Computed values

Within r²SCAN, EuSbO₄ (P2₁/c) (at T = 300 K) is found to have a cubic force at classical thermal amplitudes (% of harmonic) of 14, a four-phonon share of heat-carrying phonon scattering in per cent of 6 and a coherence contribution to lattice thermal conductivity in percent of 6.
Electrons in MgGe2O5 (P-1) was studied in r²SCAN + SOC, where its (S²σ/τ)_max at T = 300 K equals 2.4 ×10¹⁰ W/(m K² s), its (S²σ/τ)_max at T = 600 K equals 6.6 ×10¹⁰ W/(m K² s) and its (S²σ/τ)_max at T = 900 K equals 12 ×10¹⁰ W/(m K² s).
claudetite II (As₂O₃) was studied in r²SCAN+rVV10, where its maximum phonon wavenumber equals 838 cm-1, its highest zone-centre LO frequency equals 838 cm-1, its average phonon frequency ⟨ω⟩ equals 355 cm-1, its Debye temperature from the mean phonon frequency equals 681 K, its largest phonon band gap equals 92 cm-1 and its energy of zero-point lattice vibrations equals 66.0 meV/atom. In experiments on As2O3 (phase not stated), the Debye temperature is 140 K (measured at about half the Debye temperature).
Ba₂YRuO₆ (barium yttrium ruthenium oxide) (Fm3̄m) was studied in r²SCAN, where its magnetic moment equals 0.00 μ_B/atom.